Nd3BiO4Cl4 (space group Pmm2) by r²SCAN → electron effective mass 0.95 m_e
PbLiFrO3 (space group P2_1/m) by r²SCAN → electron effective mass 0.40 m_e
Ge3As2Te6 (space group R-3m) by r²SCAN+rVV10 → electron effective mass 0.12 m_e
C14H40Si6 (space group P-1) by r²SCAN+rVV10 → electron effective mass 0.70 m_e